crystal	symmetry	system	theory	remark	result
La4Pd3PtP2As2O4	Fmm2, No. 42	-	PBEsol+DMFT	-	maximum PM-phase persistent d-shell moment 0.024 μ_B; largest instantaneous d-electron local moment 0.793 μ_B; mass enhancement factor 1.015
A15 V3Au	-	Lu(Au), dopant: Lu, 25%	PBEsol+DMFT	-	maximum PM-phase persistent d-shell moment 0.451 μ_B; largest instantaneous d-electron local moment 1.998 μ_B
L10 NiPt	-	Cd(Pt), dopant: Cd, 12.5%	PBEsol+DMFT	-	maximum PM-phase persistent d-shell moment 0.325 μ_B; largest instantaneous d-electron local moment 1.049 μ_B
Ti2RhNiSb2	R3m, No. 160	V(Ti) (q = 0) (10-fold site), 24-atom supercell	PBEsol+DMFT	-	maximum PM-phase persistent d-shell moment 0.029 μ_B; largest instantaneous d-electron local moment 1.623 μ_B
Pb2FeNbO6	I4/mmm, No. 139	-	PBEsol+DMFT	not the ground state	maximum PM-phase persistent d-shell moment 4.663 μ_B; largest instantaneous d-electron local moment 4.694 μ_B
MnGaSn	I4/mmm, No. 139	(001) surface, 12.2 Å thick film	PBEsol+DMFT	-	maximum PM-phase persistent d-shell moment 2.621 μ_B; largest instantaneous d-electron local moment 3.030 μ_B
MnVP2O8F2	P-1	neutral O interstitial, 28-atom cell	PBEsol+DMFT	-	maximum PM-phase persistent d-shell moment 3.927 μ_B; largest instantaneous d-electron local moment 4.007 μ_B
V4AuAsN2	P-6m2, No. 187	-	PBEsol+DMFT	-	maximum PM-phase persistent d-shell moment 0.335 μ_B; largest instantaneous d-electron local moment 1.870 μ_B; mass enhancement factor 1.336
Ir3Co	R-3m	-	PBEsol+DMFT	-	maximum PM-phase persistent d-shell moment 0.683 μ_B; largest instantaneous d-electron local moment 1.608 μ_B; mass enhancement factor 1.517
NaSr3RuO6	R-3c	-	PBEsol+DMFT	not the ground state	maximum PM-phase persistent d-shell moment 2.385 μ_B; largest instantaneous d-electron local moment 2.696 μ_B
VPdS2	P-6m2	(11-20) surface, 6.1 Å film	PBEsol+DMFT	-	maximum PM-phase persistent d-shell moment 0.490 μ_B; largest instantaneous d-electron local moment 1.872 μ_B; mass enhancement factor 1.369
MgMn2Cl6	C2/m, No. 12	-	PBEsol+DMFT	not the ground state	maximum PM-phase persistent d-shell moment 4.868 μ_B; largest instantaneous d-electron local moment 4.881 μ_B